First-principles data

## BaMnP2Se8 (P-3), (10-10) surface, 10.5 Å film
HSE06 results
ionization energy: 6.16 eV